compound	space group	method	average volume per atom [Å^3/atom]
Zn5MgSe6	#156	PET-MAD-S 1.6 (machine-learned potential)	23.3